Task: estimate the PBE0-D3(BJ) result for gaseous PbCl4.
Answer: dipole moment 0.01 D, HOMO energy -9.80 eV, computed HOMO-LUMO gap 5.08 eV, zero-point energy 11.0 kJ/mol, standard entropy at 298 K 375 J/(mol K) and harmonic wavenumber of the strongest infrared band 352 cm-1

Q: What does HSE06 on r2SCAN geometries give for an O atom (bonded to 1 In and 2 Ga; 2.71 Å from the defect) at interstitial H (charge -1; as a hydroxyl; nearest metals Zn at 2.3 Å, Ga at 2.3 Å, In at 2.6 Å, In at 2.8 Å and In at 2.8 Å) in a-InGaZnO4 at a low density of 4.75 g/cm³ (remark: such values missed their lab check; a learned potential made the glass; it may ionize in a larger cell; metals trap two of the electrons, and in HSE06 such forms are almost never as stable as charge +1; includes a lasting rearrangement of the glass)?
A: The quadrupole coupling C_Q of ¹⁷O is 5.59 MHz.

Q: What does r2SCAN+rVV10//rev-vdW-DF2 give for Al(CH3)2 adsorbed on W(110) (remark: the same calculation in rev-vdW-DF2 missed its lab check; some starts fell apart, so it may be short-lived)?
A: The formation energy (against Al(s), CH4(g) and H2(g)) is -0.40 eV.

Q: What does one-shot HSE06 on r2SCAN+rVV10 orbitals and geometries give for a free-standing HfO2 slab (parent phase: tetragonal P42/nmc, orientation: (001), cation layers: 6) (Miller indices referred to a 3.6 × 3.6 × 5.2 Å cell, under -1.5% biaxial strain, clean surfaces) (remark: this method missed its lab check; the k-mesh can miss a band edge)?
A: The ionisation energy (from the bulk band edge, mean of both faces) is 9.02 eV.

Task: estimate the ωB97M-V//ωB97X-D3(BJ) result for gaseous SiF3(dmp) (name: (3-dimethylaminopropyl)trifluorosilane).
Answer: N 2p share of the orbital emptied by vertical ionization 47 %, C 2p share of the orbital emptied by vertical ionization 22 %, H 1s share of the orbital emptied by vertical ionization 16 %, F 2p share of the orbital emptied by vertical ionization 6 % and root-mean-square radius of the orbital emptied by vertical ionization 1.9 Å

Task: estimate the B2GP-PLYP-D3(BJ)//ωB97X-D3(BJ) result for the gas-phase dissociative ionization e⁻ + MoOClBr → MoClBr⁺ + O + 2 e⁻ (remark: not checked against measurements).
Answer: thermochemical threshold energy at 0 K 15.32 eV

Task: estimate the r2SCAN+rVV10 result for the reaction SiH4(g) → SiH3* + H* (dissociative adsorption) at the two atoms of one dimer (bare As and bare As) on bare GaAs(001)-c(4×4) (β structure) (middle dimer of the dimer group, 1.28 nm² slab cell) (remark: other bonds change too).
Answer: zero-point correction to the reaction energy (from the separated reactants to the product) 0.03 eV

Q: What does ωB97M-V//ωB97X-D3(BJ) give for the gas-phase dissociative ionization e⁻ + ZrCp(NMe2)2 → ZrCp(NMe2)⁺ (rearranged) + NMe2 + 2 e⁻ (remark: not checked against measurements)?
A: The thermochemical threshold energy at 0 K is 9.05 eV.

Task: estimate the DFT (PBEsol) result for AlN with 83.3% cation-site Ga doping in the layered-hexagonal (h-BN-type) phase, layers held planar (relaxed lattice parameters and positions (zero stress), one Ga40Al8N48 SQS, no configurational averaging) (remark: not checked against measurements).
Answer: energy relative to the wurtzite phase 437.6 meV per formula unit

Q: What does ωB97M-V//ωB97X-D3(BJ) give for gaseous GaH2 (name: gallium dihydride) (remark: not checked against measurements)?
A: The vertical ionization energy is 7.94 eV, the adiabatic ionization energy is 6.96 eV, the vertical electron affinity is 0.73 eV, the adiabatic electron affinity is 1.18 eV and the anion vertical detachment energy is 1.53 eV.

Q: What does r2SCAN+rVV10 give for SiCl4 on bare TiN(111) (Ti termination) (intact molecule, surface coverage 1.08 nm^-2) (remark: the slab's magnetism is unchecked; the slab's magnetism is probably much exaggerated; at best metastable, as a reacted form is lower in r2SCAN+rVV10)?
A: The deformation energy of the surface is 0.05 eV, the deformation energy of the adsorbate is 0.08 eV, the interaction energy of the deformed adsorbate and surface is -0.97 eV, the nonlocal dispersion term of the adsorption energy is -0.48 eV, the zero-point energy change on adsorption is -0.01 eV and the highest harmonic wavenumber of the adsorbate is 563 cm-1.

Task: estimate the LAK ΔSCF on r2SCAN geometries result for a Ga atom (neighbours O at 1.80, 1.81 and 1.81 Å; H at 1.72 Å; nearest metal Zn at 2.97 Å; 1.72 Å from the defect) at an O vacancy holding one H (charge -1; as H on metal; the missing O was bonded to 2 In, 1 Ga and 1 Zn; nearest metals Ga at 1.8 Å, In at 1.9 Å, Zn at 2.6 Å, In at 3.0 Å and Ga at 3.6 Å) in amorphous multicomponent oxide with In, Ga and Zn cations in a mole ratio of 1:3:2 (remark: not checked against measurements; a learned potential made the glass; it may ionize in a larger cell; metals trap two of the electrons, and in HSE06 such forms are almost never as stable as charge +1; without the cell's charged background, about 0.2 eV higher per unit of positive charge).
Answer: core-level Ga 2p binding-energy shift (relative to its element's mean in the defect-free film) 0.06 eV

Q: What does transition-state theory on HSE06-D3(BJ)//r2SCAN+rVV10 give for the reaction SiMe3(NMe2) → SiMe3* + NMe2* (opening one of the surface's Si-O bonds; SiMe3(NMe2) = (dimethylamino)trimethylsilane) on α-cristobalite SiO2(101) with 4.9 OCH3 per nm² (1.63 nm² cell, gas at 10 Pa) (remark: r2SCAN+rVV10 missed its lab check on sticking probabilities; a lower path may exist; a lower, reacted state exists; the product can fall back, so it assumes a further step that takes 1 s; with estimated vibrations)?
A: The log10 of the net rate per site in s⁻¹, ignoring competing reactions (150 °C) is -43.3, the log10 of the net rate per site in s⁻¹, ignoring competing reactions (250 °C) is -38.4, the log10 of the net rate per site in s⁻¹, ignoring competing reactions (350 °C) is -35.1 and the log10 of the net rate per site in s⁻¹, ignoring competing reactions (450 °C) is -32.7.

Q: What does r2SCAN on r2SCAN+rVV10 geometries give for a C atom (in C6H16NSi; bonded to 3 H and C; one of 4 alike) of reacted SiH3(NiPr2) (split into C6H16NSi (on Mo) and H (on Mo)) on adsorbate-free Mo(110) (0.89 nm⁻² coverage) (remark: other products may be lower; a charge-transfer final state, so the main line may lie higher)?
A: The Bader charge of C (with the core hole, counting its charge) is -1.10 e and the adsorbate's gain of Bader electrons with the core hole (which overstates the charge transfer) is 0.47.

Task: estimate the PBE0-D3(BJ) result for the gas-phase reaction Ta(NEtMe)5 + H2S → Ta(NEtMe)4(SH) + HNEtMe (remark: not checked against measurements; the barrier from the reactants' complex may be much higher).
Answer: activation enthalpy at 298 K (one step, from separated reactants) 13.3 kJ/mol and activation entropy at 298 K and 1 bar (one step, from separated reactants) -175 J/(mol K)

Task: estimate the harmonic transition-state theory on optB88-vdW//rev-vdW-DF2 result for the reaction OH* → H* + O* on Rh(111) (remark: the same calculation in rev-vdW-DF2 missed its lab check on barriers).
Answer: log10 of the forward rate constant in s⁻¹ (200 °C) 3.8, log10 of the forward rate constant in s⁻¹ (300 °C) 5.4, log10 of the forward rate constant in s⁻¹ (400 °C) 6.6 and log10 of the backward rate constant in s⁻¹ (300 °C, per site at unit coverages) 2.8